Simulation summary

1. Rb2AgScI6 (Fm-3m): hybrid DFT (HSE06) calculated energy gap 3.1 eV
2. Pd5Pb3 (C2/c): DFT (r2SCAN) N(EF) with SOC 0.55 per eV per atom
3. Ba6PdSe5 (C2/m): r²SCAN+rVV10 bulk elastic modulus 39 GPa
4. PbCd2Ni6Te3O18 (P63/m): r²SCAN+U Ni spin moment magnitude (with SOC) 1.68 μ_B